First-principles data

Calculations on CH3CH* → CH2CH* + H* on the Sc/Si-terminated ScSi(010) surface (lattice constants c < a < b) with rev-vdW-DF2 (remark: not checked against measurements) yield a reaction energy (each species adsorbed separately) of -0.37 eV.

With r2SCAN+rVV10, we obtain for a 4-atom Cu cluster on bare Si0.5Ge0.5(100), with buckled dimers (p(2×2)) (unreacted with the surface) (remark: this method missed its lab check; an atom lies within the surface) an energy of the heaped or upright form less the flat-lying form of 0.26 eV.

With r2SCAN+rVV10, we obtain for the reaction iPrOH → OiPr* + H* (by O-H scission, opening one of the surface's Si-O bonds; iPrOH = isopropanol) on amorphous SiO2 film surface with an areal OH density of 4.1/nm² (in-plane cell area 1.45 nm²) (remark: one patch of a glass that a learned potential made; the slab has a lower form) a Bader charge of the reacting Si atom at the transition state of 3.35 e and a Bader charge of the reacting H atom at the transition state of 0.66 e.

With scalar-relativistic ωB97M-V, we obtain for an isolated neutral P–Pt atom pair (collision: head-on, energy: CM frame, electronic state: lowest found) (remark: not checked against measurements; lacks spin-orbit coupling, which matters here) a distance of closest approach (at 1 eV) of 1.627 Å, a distance of closest approach (at 3 eV) of 1.572 Å, a distance of closest approach (at 10 eV) of 1.451 Å, a distance of closest approach (at 30 eV) of 1.277 Å and a distance of closest approach (at 100 eV) of 1.044 Å.